Simulation summary

Q: What does transition-state theory on HSE06-D3(BJ)//r²SCAN+rVV10 give for the reaction Ru(acac)2(CO)2 → Ru(acac)2(CO)* + CO (Ru(acac)2(CO)2 = bis(acetylacetonato)dicarbonylruthenium) at a full inhibitor layer of (dimethylamino)trimethylsilane (bound by SiMe3(NMe2) + H* → SiC3H9* + C2H7N; 0.7 per nm²) on amorphous SiO2 with a methylated surface, used as a model of SiOCH, having 2.8 Si-CH3 and 1.4 OH per square nanometer (lateral cell area 1.45 nm², under 10 Pa of gas) (remark: not checked against measurements; one patch of a glass that a learned potential made; the slab may have a lower form; with estimated vibrations)?
A: The base-10 logarithm of the unimolecular rate constant from the adsorbed state in s⁻¹ at 250 °C is -7.2.

Q: What does transition-state theory on optB88-vdW//r²SCAN+rVV10 give for the reaction Mo(cht)(CO)3 → Mo(cht)(CO)2* + CO* (Mo(cht)(CO)3 = tricarbonyl(cycloheptatriene)molybdenum) at a full inhibitor layer of butylphosphonic acid (bound by BuPO3H2 → PC4H10O3* + ½ H2; 5.6 per nm²), less one molecule per cell, on clean TiN(100) (lateral cell area 1.78 nm², under 10 Pa of gas) (remark: not checked against measurements; a surface atom is drawn up, over an unknown barrier; from a constrained structure, not a true saddle; its electronic state is in doubt; with estimated vibrations)?
A: The base-10 logarithm of the unimolecular rate constant from the adsorbed state in s⁻¹ at 250 °C is -70.3.

Task: estimate the transition-state theory on rev-vdW-DF2//r²SCAN+rVV10 result for the reaction [C5H7O2]* + MoO2Cl2 → Cl* + [C5H7O2]MoO2Cl at a full inhibitor layer of acetylacetone (enol) (bound by Hacac + NH2* → C5H7O2* + NH3; 3.4 per nm²), less one molecule per cell, on amorphous Si3N4 with surface densities of 4.3 NH2 and 4.3 NH per nm² (lateral cell area 1.16 nm², under 10 Pa of gas) (remark: not checked against measurements; its edge-sharing tetrahedra may be unusually reactive; one patch of a glass that a learned potential made; the slab has a lower form; with estimated vibrations).
Answer: base-10 logarithm of the unimolecular rate constant from the adsorbed state in s⁻¹ at 400 °C -6.3

Q: What does transition-state theory on optB88-vdW//r²SCAN+rVV10 give for the reaction Ru(tmm)(CO)3 → Ru(tmm)(CO)2* + CO* (Ru(tmm)(CO)3 = tricarbonyl(trimethylenemethane)ruthenium) at a full inhibitor layer of ethanethiol (bound by EtSH → C2H5S* + ½ H2; 6.1 per nm²), less one molecule per cell, on Cu(111) (clean surface) (lateral cell area 1.48 nm², under 10 Pa of gas) (remark: not checked against measurements; a surface atom is drawn up, over an unknown barrier; from a constrained structure, not a true saddle; with estimated vibrations)?
A: The base-10 logarithm of the unimolecular rate constant from the adsorbed state in s⁻¹ at 250 °C is 0.9.

Q: What does transition-state theory on optB88-vdW//r²SCAN+rVV10 give for the reaction [C2F3O2]* + MoO2Cl2 → Cl* + [C2F3O2]MoO2Cl* at a full inhibitor layer of CF3COOH (bound by CF3COOH + OH* → C2O2F3* + H2O; 3.6 per nm²) on amorphous Al2O3 with 7.2 OH per 100 Å² of surface (lateral cell area 1.11 nm², under 10 Pa of gas) (remark: not checked against measurements; one patch of a glass that a learned potential made; the slab has a lower form; with estimated vibrations)?
A: The base-10 logarithm of the unimolecular rate constant from the adsorbed state in s⁻¹ at 400 °C is 2.5.

Q: What does transition-state theory on rev-vdW-DF2//r²SCAN+rVV10 give for the reaction Hf(NMe2)4 → Hf(NMe2)3* + NMe2* (Hf(NMe2)4 = tetrakis(dimethylamido)hafnium) at a full inhibitor layer of diethyl sulfide (bound by Et2S → C2H5S* + C2H5*; 2.5 per nm²), less one molecule per cell, on Ru(0001) (clean surface) (lateral cell area 1.57 nm², under 10 Pa of gas) (remark: not checked against measurements; the inhibitors move aside, over an unknown barrier; the top may be a constrained point on the way into the layer; with estimated vibrations)?
A: The base-10 logarithm of the unimolecular rate constant from the adsorbed state in s⁻¹ at 250 °C is 3.5.

Q: What does transition-state theory on optB88-vdW//r²SCAN+rVV10 give for the reaction HfCl4 → HfCl3* + Cl* at a full inhibitor layer of benzenethiol (bound by PhSH + OH* → C6H5S* + H2O; 4.2 per nm²), less one molecule per cell, on amorphous HfO2 with 6.7 OH per nm² (1.19 nm² cell, gas at 10 Pa) (remark: not checked against measurements; one patch of a glass that a learned potential made; the top may be a constrained point on the way into the layer; with estimated vibrations)?
A: The base-10 logarithm of the unimolecular rate constant from the adsorbed state in s⁻¹ at 250 °C is 4.9.

Q: What does transition-state theory on rev-vdW-DF2//r²SCAN+rVV10 give for the reaction MoCl5 → MoCl4* + Cl* at a full inhibitor layer of butylphosphonic acid (bound by BuPO3H2 + OH* → PC4H10O3* + H2O; 1.4 per nm²), less one molecule per cell, on amorphous WO3 with an OH density of 4.1 nm⁻², as a model of native W oxide (lateral cell area 1.46 nm², under 10 Pa of gas) (remark: not checked against measurements; an unconfirmed saddle; one patch of a glass that a learned potential made; with estimated vibrations)?
A: The base-10 logarithm of the unimolecular rate constant from the adsorbed state in s⁻¹ at 400 °C is 12.5.

Task: estimate the transition-state theory on HSE06-D3(BJ)//r²SCAN+rVV10 result for the reaction HfCp(OMe)3 → Hf(C5H5)(OMe)2* + OMe* (opening one of the surface's Si-Si bonds; HfCp(OMe)3 = (cyclopentadienyl)trimethoxohafnium) on Si(100)-2×1:H, with a single H on every dimer atom (lateral cell area 1.18 nm², under 10 Pa of gas) (remark: r2SCAN+rVV10 missed its lab check on sticking probabilities; a lower path may exist; with estimated vibrations).
Answer: base-10 logarithm of the unimolecular rate constant from the adsorbed state in s⁻¹ at 250 °C -9.2

Task: estimate the transition-state theory on rev-vdW-DF2//r²SCAN+rVV10 result for the reaction [C4H9S]* + Ru(tmm)(CO)3 → [C4H9S]Ru(tmm)(CO)2* + CO (Ru(tmm)(CO)3 = tricarbonyl(trimethylenemethane)ruthenium) at a full inhibitor layer of butanethiol (bound by BuSH → C4H9S* + H*; 5.1 per nm²) on bare (001) face of TiSi2 in the C54 structure (Strukturbericht notation) (lateral cell area 1.57 nm², under 10 Pa of gas) (remark: not checked against measurements; a structure isn't fully relaxed; from a constrained structure, not a true saddle; the slab has a lower form; with estimated vibrations).
Answer: base-10 logarithm of the unimolecular rate constant from the adsorbed state in s⁻¹ at 250 °C -33.4

Task: estimate the transition-state theory on ωB97M-V//r²SCAN+rVV10 result for the reaction O-H* + MoO2Br2 → O-MoOBr2(OH)* on amorphous TiO2 with 4.1 OH per 100 Å² of surface (lateral cell area 1.46 nm², under 10 Pa of gas) (remark: r2SCAN+rVV10 missed its lab check on sticking probabilities; a higher saddle may lie on the way; an unconfirmed saddle; from a constrained structure, not a true saddle; one patch of a glass that a learned potential made; with estimated vibrations).
Answer: base-10 logarithm of the unimolecular rate constant from the adsorbed state in s⁻¹ at 250 °C 2.7

Q: What does transition-state theory on rev-vdW-DF2//r²SCAN+rVV10 give for the reaction O-H* + Hf(MeCp)2Me(OMe) → O-Hf(MeCp)2(OMe)* + CH4 (Hf(MeCp)2Me(OMe) = methoxo(methyl)bis(methylcyclopentadienyl)hafnium) on hydroxylated monoclinic ZrO2(-111), with 4.5 bridging OH per nm² (1.33 nm² cell, gas at 10 Pa) (remark: this method missed its lab check on sticking probabilities; includes a rearrangement of the surface; other bonds change too; with estimated vibrations)?
A: The base-10 logarithm of the unimolecular rate constant from the adsorbed state in s⁻¹ at 250 °C is 8.7.

Task: estimate the transition-state theory on rev-vdW-DF2//r²SCAN+rVV10 result for the reaction C5H13O2Si* + H2 → C5H14O2Si + H* at a full inhibitor layer of trimethoxy(propyl)silane (bound by Si(nPr)(OMe)3 → SiC5H13O2* + CH2O* + ½ H2; 2.0 per nm²) on W(110) (clean surface) (lateral cell area 1.48 nm², under 10 Pa of gas) (remark: r2SCAN+rVV10 missed its lab check on layers' densities and losses; a higher saddle may lie on the way; the reference surface relaxed to a lower form).
Answer: base-10 logarithm of the unimolecular rate constant from the adsorbed state in s⁻¹ at 250 °C 8.7, log10 of the reverse rate constant in s⁻¹ at 250 °C 12.4 and base-10 logarithm of the reactive sticking coefficient, 250 °C -6.1

Q: What does transition-state theory on optB88-vdW//r²SCAN+rVV10 give for the reaction HfCl4 → HfCl3* + Cl* at a full inhibitor layer of butanethiol (bound by BuSH + OH* → C4H9S* + H2O; 5.7 per nm²), less one molecule per cell, on wurtzite CoO(0001) with 5.7 bridging OH per nm² (a model of native cobalt oxide) (lateral cell area 1.40 nm², under 10 Pa of gas) (remark: not checked against measurements; from a constrained structure, not a true saddle; the top may be a constrained point on the way into the layer; this method nearly closes the oxide's gap; with estimated vibrations)?
A: The base-10 logarithm of the unimolecular rate constant from the adsorbed state in s⁻¹ at 250 °C is -0.1.

Task: estimate the transition-state theory on ωB97M-V//r²SCAN+rVV10 result for the reaction MoOCl4* + H2 → MoHCl4(OH)* on amorphous Ta2O5 with 4.7 OH per nm², carrying the product of MoCl5 → MoCl4* + Cl* (with one of the surface's O pulled off it and onto the Mo in the product's settled form) (1.27 nm² cell, gas at 10 Pa) (remark: not checked against measurements; a higher saddle may lie on the way; one patch of a glass that a learned potential made; the precursor's own reaction is doubtful; the reference surface relaxed to a lower form; the slab has a lower form; with estimated vibrations).
Answer: base-10 logarithm of the unimolecular rate constant from the adsorbed state in s⁻¹ at 250 °C -9.9

Q: What does transition-state theory on optB88-vdW//r²SCAN+rVV10 give for the reaction O-[C6H11]* + Hf(NMe2)4 → O-Hf(NMe2)3* + [C6H11]NMe2 (Hf(NMe2)4 = tetrakis(dimethylamido)hafnium) at a full inhibitor layer of 3-hexyne (bound by hexyne + H* → C6H11*; 2.8 per nm²) on model native oxide of Cu: Cu2O(100), bridging OH coverage 5.6 per nm² (lateral cell area 1.43 nm², under 10 Pa of gas) (remark: not checked against measurements; a higher saddle may lie on the way; from a constrained structure, not a true saddle; with estimated vibrations)?
A: The base-10 logarithm of the unimolecular rate constant from the adsorbed state in s⁻¹ at 250 °C is -23.7.